K2Hg3Sn2S8 (Aea2)
functional: optB86b-vdW
enthalpy of formation: -0.56 eV per atom